With PBE0-D3(BJ)//ωB97X-D3(BJ), we obtain for the reactant adduct of the vapor-phase abstraction step TiF4 + SiCl3 → TiF3 + SiCl3F (spin multiplicity 2) (remark: not checked against measurements) an enthalpy at 298 K relative to the separated reactants of -7.3 kJ/mol. With HSE06-D3(BJ) on r²SCAN+rVV10 geometries, we obtain for a 5-layer stack of MoS2 in AbA BaB CbC BcB CbC stacking (stacking listed bottom to top, anions in uppercase) (remark: not checked against measurements) an electrostatic potential step (vacuum above minus below) of 52.2 mV and an out-of-plane 2D polarization (positive upward) of 0.462 pC/m. With RPBE//r²SCAN+rVV10, we obtain for the reaction Cl(surface) + 1/2 F2(g) → F(surface) + 1/2 Cl2(g) on Si(111) with one Cl on every top Si atom after Cl→F exchange of 5.2 per nm² (in-plane supercell area: 1.15 nm2) (remark: r2SCAN+rVV10 missed its lab check on metals) a mean reaction energy (from zero up to this coverage) of -2.09 eV. Calculations on the reaction TaH3Cp2* → TaH3(Cp)* + (Cp)* on Si-terminated TaSi2(10-12) with harmonic transition-state theory on r²SCAN+rVV10//rev-vdW-DF2 (remark: the same calculation in rev-vdW-DF2 missed its lab check on barriers; it probably has a faster way to split; DFT didn't follow the whole path) yield a log10 of the forward rate constant in s⁻¹ (200 °C) of 3.5, a log10 of the forward rate constant in s⁻¹ (300 °C) of 5.2, a log10 of the forward rate constant in s⁻¹ (400 °C) of 6.3 and a log10 of the reaction probability per collision from the gas (300 °C) of -0.1. Calculations on an H atom (of a hydroxyl; nearest O at 0.975 and 2.32 Å; its O has Zn at 2.08 Å (which has 4 O), In at 2.20 Å (5 O), In at 2.21 Å (6 O)) at interstitial H (charge -1; as a hydroxyl; nearest metals In at 2.5 Å, Zn at 2.5 Å, In at 2.8 Å, Ga at 2.9 Å and In at 3.0 Å) in amorphous InGaZnO4 of low density (4.75 g/cm³) with r2SCAN meta-GGA (remark: such values missed their lab check, which had only other elements; a learned potential made the glass; metals trap two of the electrons, and in HSE06 such forms are almost never as stable as charge +1) yield a quadrupole coupling C_Q of ²H of 0.270 MHz and a field-gradient asymmetry η of 0.04. With transition-state theory on optB88-vdW//r²SCAN+rVV10, we obtain for tetrakis(tert-butoxo)hafnium adsorbed on a full inhibitor layer of butylphosphonic acid (bound by BuPO3H2 → PC4H10O3* + ½ H2; 5.4 per nm²), less one molecule per cell, on pristine Cu(111) (1.48 nm² supercell, gas pressure 10 Pa) (remark: not checked against measurements; the reference layer relaxed to a lower form; with estimated vibrations) a log10 of the equilibrium fractional coverage by the intact molecule, ignoring reactions (250 °C) of -7.2. Calculations on oxygen vacancy (V_O) in amorphous indium gallium zinc oxide with In:Ga:Zn = 1:2:1 (171-atom supercell, sample 1, E_F at the CBM, referenced to ½O2) with r2SCAN meta-GGA (remark: a learned potential made the glass; not checked against measurements) yield a formation energy at the most stable site (charge +2) of 2.22 eV and a formation energy at the most stable site (charge 0) of 2.99 eV. Calculations on Ge2H6 adsorbed on dimerized Ge(100)-(2×1) surface saturated with one H atom per dimer atom (1.28 nm² periodic slab model) with transition-state theory on r²SCAN+rVV10 (remark: not checked against measurements) yield a log10 of the rate constant of molecular desorption in s⁻¹ (150 °C) of 12.5. Calculations on the aqueous conversion of [RuF2(OH)3(H2O)]⁻ (octahedral, triplet) to [RuF2(OH)3]⁻ (trigonal bipyramidal, singlet) (stoichiometry completed with H₂O(l)) with PBE0-D3(BJ)/SMD//B3LYP-D4 with no outer waters (remark: not checked against measurements) yield a standard Gibbs energy change at 25 °C of 21.6 kJ/mol. With harmonic transition-state theory on r²SCAN+rVV10//rev-vdW-DF2, we obtain for the reaction Ni(CH2CHCH2)(Cp)* → Ni(CH2CHCH2)* + (Cp)* on Ni-terminated δ-Ni2Si(100) (axes b < a < c) (remark: the same calculation in rev-vdW-DF2 missed its lab check on barriers; the saddle has no imaginary mode on a rigid slab) a log10 of the forward rate constant in s⁻¹ (200 °C) of 11.0, a log10 of the forward rate constant in s⁻¹ (300 °C) of 11.4, a log10 of the forward rate constant in s⁻¹ (400 °C) of 11.7, a log10 of the backward rate constant in s⁻¹ (300 °C, per site at unit coverages) of 9.5 and a log10 of the reaction probability per collision from the gas (300 °C) of 0.0. With HISS, we obtain for interstitial H near the a-Al2O3/a-InGa3Zn2O8 interface (depth of 2.4 Å in amorphous Al2O3 from interface 2, 1 O neighbor(s) in charge state +1, 2 Al neighbor(s) in charge state -1) (remark: one site in one model; one charge is only metastable; the same calculation in HSE06 missed its lab check) a transition level above valence band of amorphous InGa3Zn2O8 (+1/0) of 6.59 eV and a transition level above valence band of amorphous InGa3Zn2O8 (+1/-1) of 4.73 eV. With ωB97X-D3(BJ), we obtain for gaseous COF2⁺ (doublet, cation of: carbonyl fluoride) a Hirshfeld charge on the C atom of 0.51 e, a Hirshfeld charge on the O atom of 0.21 e, a Hirshfeld charge on each F atom of 0.14 e, a Hirshfeld spin population on the C atom of 0.04, a Hirshfeld spin population on the O atom of 0.89 and a Hirshfeld spin population on each F atom of 0.04. Calculations on a Br atom (bonded to Hf) of intact adsorbed HfBr4 on p(2×1)-O/Mo(110) (0.5 ML, threefold hollow) (coverage 0.89 × 10¹⁴ cm⁻²) with PBEsol ΔSCF on r²SCAN+rVV10 geometries (remark: not checked against measurements; partly dissociated, with a bond stretched by over 18%) yield a core-level Br 3d5/2 binding-energy shift (relative to Br bonded to Hf in gaseous HfBr4, after adding the adsorbate-free surface's work function) of -1.98 eV. With r²SCAN on r²SCAN+rVV10 geometries, we obtain for a C atom (bonded to H, 2 C and Ru, and to Ru of the surface; one of 2 alike) of intact adsorbed RuCp2 on bare RuAl(110) (coverage 1.00 per nm²) (remark: at best metastable, as a reacted form is lower) a Bader charge of C (ground state) of -0.23 e, a Bader charge of C (with the core hole, counting its charge) of -1.22 e and an adsorbate's gain of Bader electrons with the core hole (which overstates the charge transfer) of 0.57. Calculations on the reaction 1/2 H2(g) → H(surface) on initially bare diamond(100), with symmetric dimers (2×1), after adsorbing 19.8 H per nm² (1.01 nm² cell) with r²SCAN+rVV10 (remark: this method missed its lab check on metals; a rebuilt layer, which a real surface needn't reach; r2SCAN+rVV10's magnetism here may be an artefact) yield a mean reaction energy (from zero up to this coverage) of -1.58 eV and a mean reaction energy (from 15.8 per nm² up to this coverage) of 0.11 eV. Calculations on the gas-phase ligand exchange SiH2I2 + SiH2Cl2 → SiH2ClI + SiH2ClI with PW6B95-D3(BJ)//ωB97X-D3(BJ) (remark: not checked against measurements) yield an activation enthalpy at 298 K (from separated reactants, singlet path) of 133.3 kJ/mol.